Computed values

triclinic K2Mg(H2P2O7)2·2H2O (P-1, no. 2), electrons in the conduction band; r²SCAN + spin-orbit coupling; 600 K Seebeck coefficient when doped to 1e+18 carriers per cubic centimeter -501 μV K⁻¹; 600 K Seebeck coefficient when doped to 1e+19 carriers per cubic centimeter -305 μV K⁻¹; 600 K Seebeck coefficient when doped to 1e+20 carriers per cubic centimeter -129 μV K⁻¹